Calculated properties

Crystal	Space group	System	Theory	Result
Ag1 Pd1 Sn4 (101)	P4/mmm	7.6 Å film	DFT-PBEsol	theoretical bandgap 0.00 eV
In8 S7 Se1	R3m	-	r²SCAN+D3(BJ)	mh* (harmonic average over directions) 0.329 m₀; excess enthalpy over a mechanical mixture of R-3m InS and R-3m InSe 1.680 meV atom⁻¹